According to DFT (r2SCAN), the coherent (111) twin boundary in Ge (germanium) (Fd-3m) (p-type, carrier concentration 10×10²⁰ cm⁻³) has an expansion normal to the fault of 0.027 Å.

According to DFT (r2SCAN), the intrinsic stacking fault on (111) in a random fcc Al0.667Zn0.333 alloy (without segregation) (remark: rough) has an expansion normal to the fault of 0.06 Å.